* chd adsorbed on Ir(111) precovered with 1.9 (Cp) per nm², 1.61 nm² cell, chd: 1,3-cyclohexadiene: rev-vdW-DF2 (remark: this method missed its lab check on clean surfaces; the layer has a lower arrangement that the search missed) E_ad (negative = bound) -2.16 eV
* SiCl4 adsorbed on Si-terminated TaSi2(10-12) precovered with 15.7 F per nm², 1.53 nm² cell: optB88-vdW//rev-vdW-DF2 (remark: the same calculation in rev-vdW-DF2 missed its lab check on clean surfaces; the surface itself rearranges; the layer rearranges into a lower form than its reference; the layer has a lower arrangement that the search missed; the search may have missed a lower arrangement of the layer; may include a further rebuilding of the surface) E_ad (negative = bound) -0.47 eV, adsorption energy relative to that on the clean surface (positive = destabilized) 0.05 eV
* (CH3)2NNH2 adsorbed on Co(0001): rev-vdW-DF2 (remark: this method missed its lab check) E_ad (negative = bound) -1.32 eV, formation energy E_f with respect to gaseous CH4, NH3 and H2 2.08 eV
* Cl2 on GaN(0001) with 75% of top Ga sites capped by OH and 25% by H2O, associative (non-dissociative) adsorption at 0.95 nm⁻²: rev-vdW-DF2//r2SCAN+rVV10 (remark: not checked against measurements; the slab has an unscreened polarization field; the surface is metastable, as it has a lower form) energy of adsorption, negative when adsorption is favorable -0.42 eV